{"formula": "Ca₂MgTl₄Al₂", "sg": "P1̄", "case": "P-1 order with 67% unlike pairs", "xc": "DFT (r2SCAN)", "remark": "doubtful: it includes the strain energy of another functional's geometry", "energy relative to the C2/m order [meV/atom]": 19.58}
{"formula": "PbMgSe₂", "sg": "R3̄m", "case": "P-1 order with 50% unlike pairs", "xc": "PET-OMat-S (machine-learned potential)", "energy relative to the C2/m order [meV/atom]": -23.87}
{"formula": "Sc₂InGa₂N₅", "sg": "P1̄", "case": "P-1 order with 56% unlike pairs", "xc": "GAM", "remark": "doubtful: it includes the strain energy of another functional's geometry", "energy relative to the C2/m order [meV/atom]": -1.311}
{"formula": "Cu2ZnSnO4", "sg": "P-1", "case": "P-1 order", "xc": "BLYP", "remark": "doubtful: it includes the strain energy of another functional's geometry", "energy relative to the C2/m order [meV/atom]": -0.932}